With HSE, we obtain for Ti₃RhCo₄Ir₄ [P2/m, #10] a theoretical energy gap of 0.00 eV.